We ran HSE on a sheet of Hf2ZrS4Se2 (remark: doubtful) and found that its EA is 4.84 eV.
We ran GGA-PBEsol on LaTeSe₂O (No. 129) and found that its formation enthalpy is -1.63 eV/atom.
When HfPt₉Sn₂ (No. 123) is calculated with rVV10, the density of states within about 0.4 eV of the Fermi energy is 0.317 states/eV per atom.
We ran HSE on Cs₄CuAgAs₂ (No. 12) and found that its crystallographic density Dx is 4.829 g/cm³, its average nearest-neighbor distance is 3.071 Å, its a-axis lattice constant is 8.014 Å, its unit cell dimension b is 11.23 Å, its c is 6.520 Å and its conventional unit-cell parameter β is 90.88 °.